- GeO2 (germanium dioxide) in C2, no. 5: DFT-r2SCAN elastic constant (C44) 17.2 GPa, elastic constant (C55) 20.2 GPa, elastic constant (C66) 12.3 GPa, elastic constant (C15) -0.1 GPa, elastic constant (C25) -9.1 GPa, elastic constant (C35) -3.4 GPa
- BaSrMgBi2 in Cmc2_1, no. 36: r2SCAN+rVV10 and r2SCAN elastic constant (C11) 72.1 GPa, elastic constant (C12) 26.4 GPa, elastic constant (C13) 20.9 GPa, elastic constant (C22) 56.6 GPa, elastic constant (C23) 18.9 GPa, elastic constant (C33) 33.6 GPa
- La3AlTe6 in Cmc2_1, no. 36: r2SCAN+rVV10 and r2SCAN elastic constant (C44) 13.3 GPa, elastic constant (C55) 16.5 GPa, elastic constant (C66) 17.8 GPa
- In5As3S3 in Pmm2, no. 25: r2SCAN+rVV10 and r2SCAN elastic constant (C44) 14.0 GPa, elastic constant (C55) 25.6 GPa, elastic constant (C66) 4.3 GPa
- ZnNiFe4O8 in R3m: r2SCAN+U and HSE06 elastic constant (C11) 310 GPa, elastic constant (C12) 141 GPa, elastic constant (C13) 130 GPa, elastic constant (C33) 295 GPa, elastic constant (C44) 63.3 GPa, elastic constant (C14) 15.1 GPa
- Ga4SnSe7 in Pc, no. 7: r2SCAN+rVV10 and r2SCAN elastic constant (C46) 0.2 GPa
- LiCrP2O7 (lithium chromium pyrophosphate) in P2_1, no. 4: r2SCAN+U and HSE06 elastic constant (C46) -16.5 GPa
- BiAsN in Cm, no. 8: r2SCAN+rVV10 and r2SCAN elastic constant (C44) 4.3 GPa, elastic constant (C55) 1.5 GPa, elastic constant (C66) 20.7 GPa, elastic constant (C15) -0.5 GPa, elastic constant (C25) 0.2 GPa, elastic constant (C35) 0.3 GPa
- Sr2ZnBiSb in Cmc2_1, no. 36: r2SCAN+rVV10 and r2SCAN elastic constant (C11) 83.5 GPa, elastic constant (C12) 29.3 GPa, elastic constant (C13) 26.3 GPa, elastic constant (C22) 62.6 GPa, elastic constant (C23) 24.8 GPa, elastic constant (C33) 35.3 GPa
- MgH4C4O6 in I222: DFT-r2SCAN elastic constant (C11) 56.7 GPa, elastic constant (C12) 33.0 GPa, elastic constant (C13) 28.7 GPa, elastic constant (C22) 115 GPa, elastic constant (C23) 34.3 GPa, elastic constant (C33) 103 GPa
- Ca2Nb2O7 (calcium pyroniobate) in Cmc2_1, no. 36: DFT-r2SCAN elastic constant (C44) 22.5 GPa, elastic constant (C55) 88.9 GPa, elastic constant (C66) 68.2 GPa
- Sr2YCu2GaO7 in Ima2, no. 46: r2SCAN and HSE06 elastic constant (C44) 70.3 GPa, elastic constant (C55) 50.4 GPa, elastic constant (C66) 53.4 GPa
- Hg3BeTe4 in I-42m, no. 121: r2SCAN+rVV10 and r2SCAN elastic constant (C11) 62.5 GPa, elastic constant (C12) 40.1 GPa, elastic constant (C13) 40.2 GPa, elastic constant (C33) 61.2 GPa, elastic constant (C44) 23.9 GPa, elastic constant (C66) 25.3 GPa
- Na2CdGe2S6 in Cc, no. 9: DFT-r2SCAN elastic constant (C11) 32.7 GPa, elastic constant (C12) 20.1 GPa, elastic constant (C13) 14.1 GPa, elastic constant (C22) 47.4 GPa, elastic constant (C23) 18.9 GPa, elastic constant (C33) 53.1 GPa
- CaMg3(CO3)4 in R32: DFT-r2SCAN elastic constant (C11) 231 GPa, elastic constant (C12) 99.2 GPa, elastic constant (C13) 60.7 GPa, elastic constant (C33) 137 GPa, elastic constant (C44) 38.4 GPa, elastic constant (C14) 23.4 GPa
- ZnTiN2 (zinc titanium nitride) in Pna2_1, no. 33: DFT-r2SCAN elastic constant (C11) 264 GPa, elastic constant (C12) 139 GPa, elastic constant (C13) 127 GPa, elastic constant (C22) 254 GPa, elastic constant (C23) 132 GPa, elastic constant (C33) 231 GPa